Cs2MgCrH6 (P-3m1), neutral Cs interstitial, 30-atom cell; r²SCAN; net spin moment of the cell: 5 μB; largest spin moment on one atom: 1.815 μB
β-cristobalite SiO2 (I-42d), Ir(Si) defect, doped with 25% iridium; LDA; net spin moment of the cell: 0.998 μB; largest spin moment on one atom: 0.583 μB
tungsten oxide WO3 (Pm-3m), Re(W) defect, doped with 11.1% rhenium; PBEsol (remark: doubtful); net spin moment of the cell: 0.179 μB; largest spin moment on one atom: 0.022 μB
lithium oxide Li2O (Fm-3m), Ru(Li) defect, on 1 of 32 sublattice sites; LDA; net spin moment of the cell: 3 μB; largest spin moment on one atom: 1.971 μB